Calculated properties

[r²SCAN] CrIrPt2 [P4mm]: formation energy = -0.23 eV per atom
[r²SCAN] NiPd3Ge4 [Pm]: plasma frequency = 4.93 eV, rms Fermi velocity = 7.31 ×10⁵ m/s, resistivity times mean free path = 15.4 ×10⁻¹⁶ Ω m², lowest plasma frequency = 4.41 eV, highest plasma frequency = 5.19 eV, resistivity times mean free path along best axis = 13.2 ×10⁻¹⁶ Ω m²
[r²SCAN] Mn2Ga [Pnma]: elastic constant (C11) = 140 GPa, elastic constant (C12) = 42.6 GPa, elastic constant (C13) = 23.3 GPa, elastic constant (C22) = 125 GPa, elastic constant (C23) = 62.5 GPa, elastic constant (C33) = 174 GPa
[r2SCAN+U+rVV10] iron diiodide [C2/m]: elastic constant (C44) = 6.4 GPa, elastic constant (C55) = 6.0 GPa, elastic constant (C66) = 16.8 GPa, elastic constant (C15) = 1.8 GPa, elastic constant (C25) = -1.3 GPa, elastic constant (C35) = 0.0 GPa
[r²SCAN] ScRh2Ga [P4/mmm]: resistivity times mean free path along worst axis = 46.7 ×10⁻¹⁶ Ω m²
[r2SCAN+rVV10] RbBiHg2Br8 [P-1]: field gradient Vzz (Rb) = -3.31 ×10²¹ V/m², field gradient's asymmetry (Rb) = 0.44, quadrupole coupling size (Rb) = 10.7 MHz, highest NQR line (Rb) = 5.51 MHz, field gradient Vzz (Bi) = -14.2 ×10²¹ V/m², field gradient's asymmetry (Bi) = 0.44
[r²SCAN] discandium carbide [R-3m]: elastic constant (C11) = 212 GPa, elastic constant (C12) = 61.6 GPa, elastic constant (C13) = 26.8 GPa, elastic constant (C33) = 139 GPa, elastic constant (C44) = 26.5 GPa, elastic constant (C14) = -7.8 GPa
[r2SCAN shifted to the HSE06 gap] Ba2YAg5S6 [C2/m]: refractive index at long wavelengths = 2.49, electronic permittivity = 6.22, refractive index at 589 nm = 2.68, birefringence at long wavelengths = 0.093, birefringence at 589 nm = 0.101, onset of direct absorption at 1 per μm = 2.51 eV
[r²SCAN] CaNiAl [Pbcm]: interband ε2 (3 eV) = 8.6, interband ε2 (5 eV) = 4.8
[r²SCAN] LiAg2VO4 [I-4]: r2SCAN gap without the coupling = 1.78 eV
[r²SCAN] HfFe4Cu [F-43m]: states at Fermi level with spin-orbit coupling = 0.39 per eV per atom, cohesive energy with spin-orbit coupling = 4.72 eV/atom
[r²SCAN] CsTlZrF6 [P312]: electron effective mass = 1.40 electron masses
[r²SCAN] YSc2Al9 [P4/mmm]: states at the Fermi level per eV per atom of its element (Y 4d) = 0.43, states at the Fermi level per eV per atom of its element (Sc 3d) = 0.51, states at the Fermi level per eV per atom of its element (Al 3p) = 0.17
[r²SCAN] SrAu2Al4 [Pnma]: field gradient Vzz (Sr) = 2.13 ×10²¹ V/m², field gradient's asymmetry (Sr) = 0.46, quadrupole coupling size (Sr) = 15.7 MHz, highest NQR line (Sr) = 2.58 MHz
[r2SCAN+U] KNpO3 [Pnma]: volume = 15.9 Å³ per atom
[r²SCAN] CuAgAu4Zn2 [R-3m]: shear modulus = 17.2 GPa, Young's modulus = 49.6 GPa, Poisson ratio = 0.44, density = 14.3 g/cm³, hydrostatic bulk modulus = 135 GPa, universal anisotropy index = 21
[r²SCAN] La3Ag8Al3 [C2/m]: electrons per atom (filled shells, La 5d) = 2.3, band centre from the Fermi level (filled shells, La 5d) = -2.22 eV, electrons per atom (filled shells, La 4f) = 0.2, band centre from the Fermi level (filled shells, La 4f) = -1.92 eV, electrons per atom (filled shells, Ag 4d) = 9.8, band centre from the Fermi level (filled shells, Ag 4d) = -5.15 eV
[r2SCAN+rVV10 shifted to the HSE06 gap] Sr8CaP6 [R-3]: computed onset above band gap = 0.60 eV, onset of direct absorption at 10 per μm = 2.18 eV, direct absorption at 589 nm = 4.8 per μm, efficiency of an ideal solar cell 0.5 μm thick by direct absorption = 15.7 %
[r²SCAN] Mg3Ga3Sn [Cmmm]: resistivity times mean free path along worst axis = 20.1 ×10⁻¹⁶ Ω m²
[r²SCAN] ZrRhIn [Pnma]: electrons per atom (filled shells, In 5p) = 2.3, band centre from the Fermi level (filled shells, In 5p) = -3.07 eV
[r2SCAN+U] Pu2TeF4 [R-3m]: mean Bader charge (Pu) = 2.18 e, mean Bader charge (Te) = -1.15 e, mean Bader charge (F) = -0.80 e
[r²SCAN] Na2CaHf3O8 [R3m]: cohesive energy with spin-orbit coupling = 6.46 eV/atom
[r²SCAN] LaMg5 [Cmmm]: plasma frequency = 3.94 eV, rms Fermi velocity = 5.02 ×10⁵ m/s, resistivity times mean free path = 16.9 ×10⁻¹⁶ Ω m², lowest plasma frequency = 3.52 eV, highest plasma frequency = 4.33 eV, resistivity times mean free path along best axis = 13.5 ×10⁻¹⁶ Ω m²
[r²SCAN] YMgPt4Al2 [R-3m]: permittivity at 633 nm (ε1) = -13, permittivity at 633 nm (ε2) = 19
[r²SCAN] SrPt2Zn2 [P4/nmm]: volume = 19.4 Å³ per atom
[r²SCAN] Lu2Mo4O15 [P21/c]: hole mass (along a) = 6.9 m_e, hole mass (along b) = 24 m_e, hole mass (normal to the ab plane) = 49 m_e
[r2SCAN+rVV10 shifted to the HSE06 gap] Hg2Sb3Br [C2/c]: refractive index at long wavelengths = 3.58, electronic permittivity = 12.8, refractive index at 589 nm = 4.76, birefringence at long wavelengths = 0.271, birefringence at 589 nm = 0.578, onset of direct absorption at 1 per μm = 1.53 eV
[HSE] CsLi4NbO5 [P-1]: computed least direct gap = 5.26 eV, computed band gap with spin-orbit coupling = 5.26 eV
[r²SCAN] Ca2Cu3ZnAs4 [P-4m2]: interband ε2 (0.5 eV) = 7.5, interband ε2 (0.75 eV) = 7.9, interband ε2 (1 eV) = 8.1, interband ε2 (1.25 eV) = 5.6, interband ε2 (1.5 eV) = 5.2, interband ε2 (2 eV) = 9.3
[r²SCAN] MnRhIrGa [F-43m]: electrons per atom (filled shells, Mn 3d) = 5.5, band centre from the Fermi level (filled shells, Mn 3d) = -3.00 eV, electrons per atom (filled shells, Rh 4d) = 8.4, band centre from the Fermi level (filled shells, Rh 4d) = -2.88 eV, electrons per atom (filled shells, Ir 5d) = 8.1, band centre from the Fermi level (filled shells, Ir 5d) = -3.12 eV
[r²SCAN] hafnium digermanide [Fddd]: nearest neighbours (Ge–Ge) = 2.70 Å, nearest neighbours (Hf–Ge) = 2.73 Å
[r²SCAN] Sr2CaAlSi2 [Ibam]: nearest neighbours (Al–Si) = 2.61 Å, nearest neighbours (Ca–Si) = 3.01 Å, nearest neighbours (Sr–Si) = 3.14 Å